Computed values

1. barium bismuthate (P-1): PBEsol unit cell dimension a 6.114 Å, unit cell dimension b 6.116 Å, c lattice constant 6.145 Å
2. CaFeIrP2 (I-4m2), (100) surface, 7.8 Å film: HSE06 (remark: doubtful: it includes the strain energy of another functional's geometry) surface energy σ 1.59 J/m²
3. BaBi2O4 (C2/m): rVV10 V/N 19.6 Å^3/atom
4. perovskite calcium titanate (Pnma), bismuth on the calcium site, with 25% bismuth: PBEsol (remark: doubtful) net spin magnetization integrated over the cell 0.149 Bohr magnetons, maximum site-projected spin moment 0.029 Bohr magnetons
5. ScGeO (P4/nmm), chlorine on the oxygen site, 1 out of 8: HSE06 electronic DOS in a window of about ±0.4 eV centered on the Fermi energy 0.171 states/eV per atom
6. Sc4Cu4PO7 (P-6m2), middle pair: r2SCAN+rVV10 (remark: doubtful: it includes the strain energy of another functional's geometry) defect–defect interaction energy (negative if attractive) 2.786 eV
7. fct iron platinum, zinc on the iron site, with 25% zinc: MS0 electronic DOS in a window of about ±0.4 eV centered on the Fermi energy 0.544 states/eV per atom, spin polarisation near the Fermi level -43.29 %, net spin magnetization integrated over the cell 10.76 Bohr magnetons, maximum site-projected spin moment 3.272 Bohr magnetons
8. Ni3AuC (Pm-3m), copper on the gold site, 1 out of 8: r2SCAN (remark: doubtful) net spin magnetization integrated over the cell 4.809 Bohr magnetons